First-principles data

tetragonal Ag2Au [I4/mmm, tetragonal] (on the lattice of Pd2Au) was studied in PET-OMat-S (machine-learned potential) (remark: without LO-TO splitting), where its highest optical phonon frequency at Γ equals 188 cm-1. Mn6SiGe2 [P-62m] was studied in PBEsol+DMFT, where its maximum PM-phase persistent d-shell moment equals 2.884 μ_B and its instantaneous d-shell moment (maximum over sites) equals 3.193 μ_B.